## KLiPaS₃ (Cmcm)
HSE06 results
calculated least direct gap: 2.41 eV

## C₂HO₂Cl₃ (P2₁/c)
r²SCAN+rVV10 results
calculated least direct gap: 4.91 eV

## CsBCl₃ (Pnnm)
HSE06 results
calculated least direct gap: 6.27 eV
calculated band gap with spin-orbit coupling: 6.19 eV

## SrPdF4 (I4/mcm)
GW (G0W0@r²SCAN) results
calculated least direct gap: 5.20 eV
quasiparticle weight at valence top: 0.78
quasiparticle weight at conduction bottom: 0.78
calculated band gap with spin-orbit coupling: 5.16 eV
calculated least direct gap with spin-orbit coupling: 5.16 eV

## C₇H₁₇NO₂Si (P2₁)
HSE06 results
calculated least direct gap: 6.56 eV
calculated band gap with spin-orbit coupling: 6.53 eV

## SrPd(PO₄)₂ (C2/c)
HSE06 results
calculated least direct gap: 2.91 eV
calculated band gap with spin-orbit coupling: 2.60 eV

## monoclinic Ba₂TiO₄
GW (G0W0@r²SCAN) results
calculated least direct gap: 6.52 eV
quasiparticle weight at valence top: 0.76
quasiparticle weight at conduction bottom: 0.83
calculated band gap with spin-orbit coupling: 6.41 eV
calculated least direct gap with spin-orbit coupling: 6.52 eV

## Rb3Na2ReO6 (C2/m)
HSE06 results
calculated least direct gap: 3.77 eV
calculated band gap with spin-orbit coupling: 3.56 eV
calculated least direct gap with spin-orbit coupling: 3.70 eV

## C10H16Ag2Br4N4 (P21/c)
r²SCAN+rVV10 results
calculated least direct gap: 3.23 eV

## KCaRuCl₆ (P3̄1c)
HSE06 results
calculated least direct gap: 2.20 eV

## MgGa2I8 (C2/m)
r²SCAN+rVV10 results
calculated least direct gap: 2.23 eV
calculated band gap with spin-orbit coupling: 1.87 eV

## Ca₃In₂As₄ (Pnnm)
HSE06 results
calculated least direct gap: 0.88 eV
calculated band gap with spin-orbit coupling: 0.83 eV